{"compound": "Sr2MgSbAs", "space_group": "Cmc21", "method": "DFT-PBEsol", "E_f [eV per atom]": -1.0}
{"compound": "V3Ag", "space_group": "Cmmm", "method": "vdW-DF-cx", "E_f [eV per atom]": 0.1}
{"compound": "La3Zn2Al", "space_group": "P4/mmm", "method": "optB88-vdW", "remark": "doubtful: it includes the strain energy of another functional's geometry", "E_f [eV per atom]": -0.4}
{"compound": "Cr3N2", "space_group": "R-3m", "method": "RPA@r²SCAN", "E_f [eV per atom]": -0.5}